1. Li5Ba6Cu5MgGe4Si2S24 (P1): DFT-HSE06 computed minimum direct band gap 3.02 eV
2. Tl2ThTe3 (P2_1/m, #11), (10-1) facet: r2SCAN+rVV10 E_surf 0.24 J/m²
3. KSr2Mg2O2F5 (I4/mmm, #139): r2SCAN+rVV10 V/N 13.1 Å³/atom
4. AgAsS (Pnma): DFT-r2SCAN density 5.08 g/cm3, energy above the convex hull of competing phases 17 meV per atom, crystal binding energy relative to isolated atoms 3.02 eV/atom
5. Pb3Zr12O10 (Fm-3m, #225): DFT-r2SCAN net magnetic moment μ 0.00 μB per atom
6. ScCo2P2 (I4/mmm, #139), H in an interstitial position: DFT-r2SCAN binding energy (BE) of one additional H atom -1.06 eV, change in cell volume induced by one extra hydrogen atom 2.8 Å³, ΔM_tot of the cell on adding one H atom 0.06 μ_B
7. WTe2 (Pmn2_1, #31): r2SCAN+rVV10 V/N 26.3 Å³/atom
8. KNbTe2 (P6_3/mmc, #194): r2SCAN+rVV10 net magnetic moment μ 0.00 μB per atom
9. ScAg5 (P-62m, #189), (0001) facet: the study of adsorption in HSE06+D4 (starting from r2SCAN's structures) HSE06+D4 adsorption energy of hydrogen -0.42 eV, CO adsorption energy (HSE06+D4) -1.00 eV, HSE06-D4 adsorption energy of H relative to that of CO 0.58 eV
10. AgHg2InS4 (Cm, #8): r2SCAN+rVV10 density 6.27 g/cm3, energy above the convex hull of competing phases 42 meV per atom, crystal binding energy relative to isolated atoms 2.81 eV/atom
11. PbAl2O4 (Cmcm, #63): DFT-HSE06 computed bandgap energy 4.45 eV
12. Ca2PI (R-3m, #166): the study of doping limits (r2SCAN, against HSE06's band edges) p-type doping limit relative to the valence band maximum 0.44 eV, EC − EF at the n-type doping limit -0.61 eV, higher of the two doping limits, each measured into the gap from its band edge 0.44 eV
13. LiB3N (P-3m1, #164): DFT-r2SCAN V/N 7.9 Å³/atom
14. LuAcSe3 (Pnma): DFT-r2SCAN optical dielectric constant calculated with r2SCAN 6.74
15. TiVSb4 (P4/mcc), (101) surface: DFT-r2SCAN WF 4.30 eV
16. M-fergusonite SmNbO4, (010) facet: the study of adsorption in HSE06+D4 (starting from r2SCAN's structures) OH adsorption energy (HSE06+D4) 2.15 eV
17. Cd3(CO3)(SeO3)(OH)2 (Pnma): DFT-HSE06 computed minimum direct band gap 4.87 eV
18. Zn4Te3Se (P-43m): G₀W₀@r2SCAN computed QP gap at the G0W0 level 2.38 eV
19. GaAsSe (Pbam, #55): DFT-HSE06 computed bandgap energy 2.04 eV
20. BaLuHO2 (Imma, #74): DFT-r2SCAN V/N 15.6 Å³/atom
21. Fe6GaSb3 (R3m): DFT-r2SCAN elongation of the equilibrium crystal habit 1, ECS flatness 1.44, Wulff area ratio A_{hkl}/A_total for the dominant form 52 %, average surface energy of the equilibrium crystal shape 0.72 J/m², formation energy ΔEf for a 5 nm crystallite 0.162 eV/atom, Wadell sphericity of the Wulff polyhedron 0.86
22. LiAlTa2Nb2O12 (C2/m, #12): DFT-r2SCAN incompressibility 173 GPa
23. La3BiSe3 (P2_13, #198): DFT-r2SCAN shear modulus 28 GPa, elastic modulus 72 GPa
24. Al3TaN4 (P6_3/mmc, #194): DFT-r2SCAN incompressibility 298 GPa